Calculated properties

formula  symmetry  case  functional  remark  mean electron mass [m_e]
TiSiC₂  P3m1, no. 156  (0001) in-plane biaxial strain of +2.4%, no out-of-plane cell relaxation  DFT-PBE  doubtful  0.32